Crystal	Space group	System	Theory	Density of states within about 0.2 eV of the Fermi level [states/eV per atom]
trigonal Pb3Ge5	P3m1, no. 156	using the Sn3Ge5 cell parameters	SCAN	0.258